Task: estimate the optB88-vdW result for rhombohedral AuNaC$_2$N$_2$ [R$\bar{3}$] (at 2.5 gigapascals) (remark: doubtful).
Answer: hole conductivity effective mass (directional harmonic mean) 0.251 m0

Q: What does revPBE give for orthorhombic ordered CsPbI$_{1.5}$Br$_{1.5}$ [Pmm2]?
A: The hole conductivity effective mass (directional harmonic mean) is 0.145 m0.

Task: estimate the r²SCAN result for monoclinic ordered Mg$_{0.5}$Hg$_{1.5}$GeSe$_4$ [C2] ((001) in-plane biaxial strain of +1.6%).
Answer: hole conductivity effective mass (directional harmonic mean) 0.304 m0

Task: estimate the GGA-PBE result for monoclinic LuYSi$_2$O$_7$ [C2] ([001] axis strained uniaxially by +1%).
Answer: hole conductivity effective mass (directional harmonic mean) 2.671 m0, strain energy 0.515 meV per atom and tension-positive uniaxial stress 1.263 GPa

Q: What does mBJ give for tetragonal TiO$_2$ (titanium oxide) [P4$_2$/nmc] (remark: doubtful)?
A: The hole conductivity effective mass (directional harmonic mean) is 1.545 m0.
In experiments on TiO2 (anatase, I41/amd), the hole mass is 0.8 m_e.

Task: estimate the GGA-PBE result for AgAlO2 [P63/mmc] (+1.5% biaxial strain in the (0001) plane) (remark: doubtful).
Answer: hole conductivity effective mass (directional harmonic mean) 2.293 m0

Q: What does GGA-PBE give for ZnCdCu2F8 [Cccm] (remark: doubtful)?
A: The hole conductivity effective mass (directional harmonic mean) is 1.979 m0.

Q: What does GGA-PBE give for hexagonal InRbSiO$_4$ [P6$_3$] (remark: doubtful)?
A: The hole conductivity effective mass (directional harmonic mean) is 4.393 m0.

Q: What does GGA-PBE give for rhombohedral ordered In$_{0.25}$Ga$_{0.75}$P [R3m] ([1$\bar{1}$00] axis strained uniaxially by +1.2%)?
A: The hole conductivity effective mass (directional harmonic mean) is 0.198 m0, the strain energy is 1.043 meV per atom and the tension-positive uniaxial stress is 1.341 GPa.

Task: estimate the PBE+D3(BJ) result for hexagonal InTe (indium telluride) [P6$_3$/mmc] (remark: doubtful: the gap is so narrow that the bands may be inverted).
Answer: hole conductivity effective mass (directional harmonic mean) 0.107 m0
When InTe (tetragonal, I4/mcm) is measured, the hole mass is 0.26 m_e.

Q: What does GGA-PBEsol give for Sn3GeO8 [Pmmm] (-1.5% biaxial strain in the (001) plane)?
A: The hole conductivity effective mass (directional harmonic mean) is 1.526 m0 and the mean in-plane stress (negative in compression) is -9.025 GPa.

Q: What does LDA give for InAl3N4 [Cm] (remark: doubtful)?
A: The hole conductivity effective mass (directional harmonic mean) is 0.822 m0.

Task: estimate the WC result for an ultrathin sheet of Sc$_2$SeTe$_2$ (uniaxial strain of +2.4% in the sheet plane, transverse to the shortest primitive vector).
Answer: hole conductivity effective mass (directional harmonic mean) 0.175 m0

Q: What does GGA-PBE give for trigonal ZrCaCSe [P3m1] (remark: doubtful)?
A: The hole conductivity effective mass (directional harmonic mean) is 2.077 m0.

Task: estimate the LDA result for monoclinic ordered Ge$_{0.25}$Si$_{0.75}$O$_2$ [C2/m] ([001] axis strained uniaxially by +2%).
Answer: hole conductivity effective mass (directional harmonic mean) 1.269 m0, strain energy 2.744 meV per atom and tension-positive uniaxial stress 5.800 GPa

Q: What does GGA-PBE give for orthorhombic CsCuCl$_2$ (cesium copper chloride) [Cmcm] (remark: doubtful)?
A: The hole conductivity effective mass (directional harmonic mean) is 2.685 m0.

Task: estimate the GGA-PBEsol result for monoclinic BiCs$_2$SbO$_4$ [C2].
Answer: hole conductivity effective mass (directional harmonic mean) 2.569 m0

Q: What does r²SCAN give for an ultrathin sheet of ordered Hf$_{0.25}$Zr$_{0.75}$Se$_{1.5}$S$_{0.5}$?
A: The hole conductivity effective mass (directional harmonic mean) is 0.198 m0.

Task: estimate the r²SCAN result for trigonal B$_3$NPAs [P3m1].
Answer: hole conductivity effective mass (directional harmonic mean) 0.268 m0

Task: estimate the GGA-PBEsol result for hexagonal ordered Li$_3$P$_{0.5}$As$_{0.5}$ [P$\bar{6}$m2] ((10$\bar{1}$0) in-plane biaxial strain of +4.5%).
Answer: hole conductivity effective mass (directional harmonic mean) 0.435 m0

Task: estimate the LDA result for an ultrathin sheet of ZrHf$_2$S$_2$Se$_4$.
Answer: hole conductivity effective mass (directional harmonic mean) 0.190 m0

Task: estimate the r²SCAN result for triclinic InScSiGeO$_7$ [P1].
Answer: hole conductivity effective mass (directional harmonic mean) 2.156 m0

Q: What does GGA-PBEsol give for triclinic Li$_4$TeO$_5$ [P$\bar{1}$] ((010) in-plane biaxial strain of -3%)?
A: The hole conductivity effective mass (directional harmonic mean) is 1.886 m0, the strain energy is 10.90 meV per atom and the mean in-plane stress (negative in compression) is -6.157 GPa.

Q: What does r²SCAN give for rhombohedral Li$_2$BiNbO$_6$ (lithium bismuth niobium oxide) [R3] (remark: doubtful)?
A: The hole conductivity effective mass (directional harmonic mean) is 2.257 m0.